Simulation summary

* Pt2P3N (space group P21), -1.5% uniaxial strain along [010]: DFT (r2SCAN) softest optical mode frequency at q = 0 (negative if unstable) 117.7 1/cm
* ordered Ga0.5Al0.5P (space group I-42d, #122): DFT (r2SCAN) softest optical mode frequency at q = 0 (negative if unstable) 120.7 1/cm, κl,avg (300 K) 44.82 W/(m·K), lattice contribution to the thermal conductivity normal to the c axis at room temperature 44.69 W/(m·K), phonon thermal conductivity along the c-axis at room temperature 45.07 W/(m·K), average lattice thermal conductivity of the isotopically pure crystal at room temperature 45.72 W/(m·K)